Computed values

r2SCAN+rVV10 gives a free-standing (011) film of 8 cation layers cut from polar orthorhombic (Pca21) ZrO2 (polar axis c, bare, faces named by its polarization as cut) (remark: not checked against measurements; the film left that phase as it relaxed, and what it became depends on the search) a cation layer 1 effective coordination number (layers numbered from the +P face) of 5.6, a cation layer 2 effective coordination number (layers numbered from the +P face) of 6.5, a cation layer 3 effective coordination number (layers numbered from the +P face) of 6.3, a cation layer 4 effective coordination number (layers numbered from the +P face) of 6.4, a cation layer 5 effective coordination number (layers numbered from the +P face) of 6.4 and a cation layer 6 effective coordination number (layers numbered from the +P face) of 6.3. PBEsol on HSE06 geometries gives As on Si's site next to F on O's site in alpha-quartz SiO2 (P3221) (charge -1, spin 1/2, about C1 symmetry, nucleus: O with 1 Si at 1.58 Å and 1 As at 2.04 Å, 2.04 Å from the atom with the most spin) (remark: this charge is never the stable one; the sign means little, as η is near 1) a ¹⁷O quadrupolar coupling constant CQ of 2.68 MHz. ωB97M-V//ωB97X-D3(BJ) gives the decomposition of gaseous ZnCl2(PH3)⁻ (loosely associated fragments) into neutral ZnCl(PH3) and the Cl⁻ anion (remark: not checked against measurements) a reaction energy for dissociation at 0 K of 1.85 eV. HSE06 on r2SCAN geometries predicts that an O atom (bonded to 1 In, 1 Ga and 2 Zn; 2.60 Å from the defect) at interstitial H (charge +1; as a hydroxyl; nearest metals Zn at 2.5 Å, Ga at 2.5 Å, In at 2.6 Å, Zn at 2.6 Å and In at 2.9 Å) in InGaZnO4 (amorphous) (remark: such values missed their lab check; a learned potential made the glass; includes a lasting rearrangement of the glass) has a C_Q (e²qQ/h) of ¹⁷O of 2.10 MHz. CCSD(T)//ωB97X-D3(BJ) gives the gas-phase dissociative ionization e⁻ + PhCHO → Ph + HCO⁺ + 2 e⁻ (parent molecule: benzaldehyde) a thermochemical threshold Eth(0 K) of 12.34 eV. PBE0-D3(BJ)//ωB97X-D3(BJ) gives gaseous Sr(C5Me5)2 (name: bis(pentamethylcyclopentadienyl)strontium) (remark: not checked against measurements) a vertical IP of 6.38 eV, an ionization energy (adiabatic) of 6.30 eV and a vertical electron affinity EA_v of 0.19 eV. harmonic transition-state theory on rev-vdW-DF2 gives *RuO4 → *RuO3 + *O on Ru(0001) predosed with oxygen to 5.9 atoms nm⁻² (slab cell with a surface area of 1.02 nm²) (remark: this method missed its lab check on clean surfaces' barriers; no saddle was found on the path; may be too fast, as any rise to the separated fragments isn't counted) a common logarithm of the reaction probability per surface collision from the gas phase at 300 °C, layer blocking not included of 0.0. r2SCAN+rVV10//rev-vdW-DF2 gives the reaction C2* → 2 C* on Ni/Si-terminated NiSi(010) (axes b < a < c) (remark: not checked against measurements; the surface itself rearranges) a ΔE of reaction with adsorbates at infinite separation of -0.14 eV. transition-state theory on HSE06-D3(BJ)//r2SCAN+rVV10 with a ωB97M-V cluster correction gives the etch step (*Si)3Si• + CHF3(g) → (*Si)3SiF + CHF2(g) (the dangling bond taking F from CHF3) on F-terminated Si(111) with one F per top-layer Si atom (1.15 nm² slab cell) (remark: r2SCAN+rVV10 missed its lab check on barriers; semilocal DFT tends to lower or remove radicals' barriers) a log10(rate/s⁻¹) per free site, from the gas at 1 Torr and 25 °C of -15.9, a log10(rate/s⁻¹) per free site, from the gas at 1 Torr and 250 °C of -7.8, a log10(rate/s⁻¹) per free site, from the gas at 1 Torr and 600 °C of -3.2, a log10 of the rate coefficient in s⁻¹ for crossing the activation barrier from the adsorbed state, 25 °C of -7.9 and a log10 of the rate coefficient in s⁻¹ for crossing the activation barrier from the adsorbed state, 250 °C of 1.1. ωB97M-V//PBE0-D3(BJ) gives the gas-phase reaction HfCl3Br → HfCl3 + Br (remark: not checked against measurements) a bond-breaking enthalpy at 298 K of 424.6 kJ mol⁻¹, a ΔGr at 298 K and 1 bar of 385 kJ mol⁻¹, a ΔGr at 500 K and 1 bar of 358 kJ mol⁻¹ and a ΔGr at 700 K and 1 bar of 331 kJ mol⁻¹. r2SCAN+rVV10//rev-vdW-DF2 predicts that CH3CH(CH2)NCHCHNCH(CH3)CH3 on δ-Ni2Si(100), Ni-terminated, in the b < a < c axis setting (remark: the same calculation in rev-vdW-DF2 missed its lab check) has a formation energy relative to CH4(g), NH3(g) and H2(g) of 7.44 eV. DFT (r2SCAN) predicts that the V_O-2H complex in a-InGaZnO with In:Ga:Zn = 2:1:1 (sample of 8 electron-trapping sites, Fermi energy at the conduction band edge) (remark: a learned potential made the glass; not checked against measurements) has a sites stable in the +2 charge state, as a share of all sites of 100 %.